Computed values

wet-etch step in which aqueous H2PO4⁻ breaks the Ga-O bond of the Ga2O3 cluster model Ga(OH)2(H2O)-OGa(OH)2(H2O), 3 added explicit waters, c(etchant) = 1 mol/L, via initial addition of the new group to the metal
functional: ωB97M-V/C-PCM//B3LYP-D4
remark: this method missed its lab check; includes the metal's uptake of water; the metal may hold too few waters; forms with a further bridge, which can be much lower, were left out
Gibbs energy ΔG of the post-reactive complex relative to the reactants at infinite separation (25 °C): -49.9 kJ/mol

aqueous cleavage of the Al-O bond of Al(OH)2(H2O)-OSi(OH)3 (a cluster model of a silicate of Al) by acetic acid, 3 added explicit waters, c(etchant) = 1 mol/L, via initial addition of the new group to the metal
functional: PBE0-D3(BJ)/SMD//B3LYP-D4
remark: this method missed its lab check; includes the metal's uptake of water; the metal may hold too few waters; forms with a further bridge, which can be much lower, were left out
Gibbs energy ΔG of the post-reactive complex relative to the reactants at infinite separation (25 °C): -10.2 kJ/mol

breaking of the Si-O bond in a cluster model of SiO2, Si(OH)2F-OSi(OH)3, on reaction with HF in the aqueous phase, 4 added explicit waters, c(etchant) = 1 mol/L, along the associative path
functional: LC-ωPBE-D3(BJ)/SMD//B3LYP-D4
remark: this method missed its lab check
Gibbs energy ΔG of the post-reactive complex relative to the reactants at infinite separation (25 °C): 17.5 kJ/mol

aqueous cleavage of the Ti-N bond of Ti(OH)3-NHTi(OH)3 (a cluster model of the oxidised surface of a nitride of Ti) by oxalic acid, 3 added explicit waters, c(etchant) = 1 mol/L, via initial addition of the new group to the metal
functional: PBE0-D3(BJ)/SMD//B3LYP-D4
remark: this method missed its lab check; includes the metal's uptake of water; the metal may hold too few waters; forms with a further bridge, which can be much lower, were left out
Gibbs energy ΔG of the post-reactive complex relative to the reactants at infinite separation (25 °C): -144.6 kJ/mol

HF2⁻-induced splitting of the Zr–N bond in the oxidized zirconium nitride surface model ZrF3-NH2 under aqueous conditions, 3 added explicit waters, c(etchant) = 1 mol/L, via initial addition of the new group to the metal
functional: ωB97M-V/SMD//B3LYP-D4
remark: this method missed its lab check; includes the metal's uptake of water; the metal may hold too few waters
Gibbs energy ΔG of the post-reactive complex relative to the reactants at infinite separation (25 °C): -212.8 kJ/mol

breaking of the Ge-O bond in a cluster model of GeO2, Ge(OH)3-OGe(OH)3, on reaction with H3PO4 in the aqueous phase, 4 added explicit waters, c(etchant) = 1 mol/L, along the associative path
functional: ωB97M-V/C-PCM//B3LYP-D4
remark: this method missed its lab check
Gibbs energy ΔG of the post-reactive complex relative to the reactants at infinite separation (25 °C): 19.4 kJ/mol

the aqueous cleavage of the Si-Ge bond of SiH2(GeH3)-GeH3 (a cluster model of SiGe) by HF2⁻, no further explicit waters, etchant at 1 mol/L, associative path
functional: r2SCAN-D4/SMD//B3LYP-D4
remark: this method missed its lab check; with so few waters the separated reactants lie too high, so the etchant seems too reactive
Gibbs energy ΔG of the post-reactive complex relative to the reactants at infinite separation (25 °C): -54.6 kJ/mol

rupture of the Si–O linkage of Si(OH)2F-OSiH3 (a molecular model of SiO2) on attack by HF together with H3PO4 in water, 3 more waters included explicitly, 1 mol dm⁻³ etchant with its components already associated, proceeds associatively
functional: r2SCAN-D4/SMD//B3LYP-D4
remark: this method missed its lab check
Gibbs energy ΔG of the post-reactive complex relative to the reactants at infinite separation (25 °C): 11.6 kJ/mol

Si–N bond cleavage in Si(OH)2F-NHSiH3 (a silicon nitride cluster model) by HF2⁻ with NH4⁺ in aqueous solution, 3 more waters included explicitly, 1 mol dm⁻³ etchant with its components already associated, proceeds associatively
functional: PBE0-D3(BJ)/SMD//B3LYP-D4
remark: this method missed its lab check
Gibbs energy ΔG of the post-reactive complex relative to the reactants at infinite separation (25 °C): -32.6 kJ/mol

aqueous cleavage of the Si-Sb bond of SiF3-SbH2 (a cluster model of antimony-doped silicon) by water, extra explicit H2O: 3, medium: pure water, mechanism: associative
functional: PBE0-D3(BJ)/SMD//B3LYP-D4
remark: this method missed its lab check
Gibbs energy ΔG of the post-reactive complex relative to the reactants at infinite separation (25 °C): -50.9 kJ/mol

Si-Sn bond breaking by H2O in the water-solvated SiF3-SnH3 cluster model of SiGeSn, extra explicit H2O: 3, medium: pure water, mechanism: associative
functional: ωB97M-V/C-PCM//B3LYP-D4
remark: this method missed its lab check
Gibbs energy ΔG of the post-reactive complex relative to the reactants at infinite separation (25 °C): -65.7 kJ/mol

aqueous cleavage of the Si-N bond of SiCl(OH)2-NHSiH3 (a cluster model of nitride with leftover Cl) by two HF, 3 more waters included explicitly, 1 mol dm⁻³ etchant with its components already associated, proceeds associatively
functional: LC-ωPBE-D3(BJ)/SMD//B3LYP-D4
remark: this method missed its lab check
Gibbs energy ΔG of the post-reactive complex relative to the reactants at infinite separation (25 °C): -57.7 kJ/mol

wet-etch step in which aqueous OH⁻ breaks the Ge-Si bond of the SiGe cluster model Ge(SiH3)(OH)2-SiH3, etchant at 1 mol/L, no additional explicit waters, associative path
functional: LC-ωPBE-D3(BJ)/SMD//B3LYP-D4
remark: this method missed its lab check; with so few waters the separated reactants lie too high, so the etchant seems too reactive
Gibbs energy ΔG of the post-reactive complex relative to the reactants at infinite separation (25 °C): -41.9 kJ/mol

the aqueous cleavage of the Si-N bond of Si(OH)F2-NHSiH3 (a cluster model of silicon nitride) by H2PO4⁻, 3 further explicit waters, etchant at 1 mol/L, associative path
functional: PBE0-D3(BJ)/SMD//B3LYP-D4
remark: this method missed its lab check
Gibbs energy ΔG of the post-reactive complex relative to the reactants at infinite separation (25 °C): -23.2 kJ/mol

aqueous Ga(OH)F(H2O)-OGa(OH)2(H2O) + H2O2 reaction (Ga–O cleaved, etchant O–O bond preserved, Ga2O3 cluster model), 3 added explicit waters, c(etchant) = 1 mol/L, via initial addition of the new group to the metal
functional: ωB97M-V/SMD//B3LYP-D4
remark: this method missed its lab check; includes the metal's uptake of water; the metal may hold too few waters; forms with a further bridge, which can be much lower, were left out
Gibbs energy ΔG of the post-reactive complex relative to the reactants at infinite separation (25 °C): 9.4 kJ/mol

reaction of the In2O3 model cluster In(OH)2(H2O)-OIn(OH)2(H2O) with two molecules of HF in water that breaks the In–O bond, 3 extra explicit H2O, [preassociated etchant] = 1 M, via initial coordination of the entering group to the metal
functional: PBE0-D3(BJ)/SMD//B3LYP-D4
remark: this method missed its lab check; includes the metal's uptake of water; the metal may hold too few waters; forms with a further bridge, which can be much lower, were left out
Gibbs energy ΔG of the post-reactive complex relative to the reactants at infinite separation (25 °C): -70.4 kJ/mol

aqueous cleavage of the Ge-O bond of GeH2(GeH3)-OH (a cluster model of germanium) by F⁻, 3 added explicit waters, c(etchant) = 1 mol/L, along the associative path
functional: ωB97M-V/SMD//B3LYP-D4
remark: this method missed its lab check
Gibbs energy ΔG of the post-reactive complex relative to the reactants at infinite separation (25 °C): 83.5 kJ/mol

wet-etch step in which aqueous HF2⁻ breaks the Zr-O bond of the ZrO2 cluster model Zr(OH)3-OZr(OH)3, 3 added explicit waters, c(etchant) = 1 mol/L, via initial addition of the new group to the metal
functional: PBE0-D3(BJ)/SMD//B3LYP-D4
remark: this method missed its lab check; includes the metal's uptake of water; the metal may hold too few waters; forms with a further bridge, which can be much lower, were left out
Gibbs energy ΔG of the post-reactive complex relative to the reactants at infinite separation (25 °C): -102.9 kJ/mol

hydrolytic Si–N scission mediated by aqueous NH3 in a Si(NH2)F2-N(SiH3)2 cluster representing silicon nitride, 3 added explicit waters, c(etchant) = 1 mol/L, along the associative path
functional: LC-ωPBE-D3(BJ)/SMD//B3LYP-D4
remark: this method missed its lab check
Gibbs energy ΔG of the post-reactive complex relative to the reactants at infinite separation (25 °C): -50.6 kJ/mol

F⁻-containing aqueous H2O2 oxidation of Si(OH)F2-CH2SiH3 at its Si-C bond (cluster model of SiC or SiCO), microsolvated by 3 additional waters, 1 M etchant with its components preassociated, oxidation via a stepwise route
functional: PBE0-D3(BJ)/SMD//B3LYP-D4
remark: this method missed its lab check
Gibbs energy ΔG of the post-reactive complex relative to the reactants at infinite separation (25 °C): -314.4 kJ/mol

breaking of the Si-O bond in a cluster model of SiO2, Si(OH)3-OSi(OSiH3)3, on reaction with H3PO4 in the aqueous phase, 3 added explicit waters, c(etchant) = 1 mol/L, along the associative path
functional: r2SCAN-D4/SMD//B3LYP-D4
remark: this method missed its lab check
Gibbs energy ΔG of the post-reactive complex relative to the reactants at infinite separation (25 °C): 26.6 kJ/mol

breaking of the Si–P bond of cluster SiF3–PH2 (model of phosphorus-doped Si) by HF2⁻ ions in water, 3 added explicit waters, c(etchant) = 1 mol/L, along the associative path
functional: r2SCAN-D4/SMD//B3LYP-D4
remark: this method missed its lab check
Gibbs energy ΔG of the post-reactive complex relative to the reactants at infinite separation (25 °C): -125.3 kJ/mol

aqueous-phase Si–O bond scission in the SiO2 cluster model Si(OSiH3)F2-OSiH3 by HF in the presence of acetic acid, 3 more waters included explicitly, 1 mol dm⁻³ etchant with its components already associated, proceeds associatively
functional: PBE0-D3(BJ)/SMD//B3LYP-D4
remark: this method missed its lab check
Gibbs energy ΔG of the post-reactive complex relative to the reactants at infinite separation (25 °C): 31.1 kJ/mol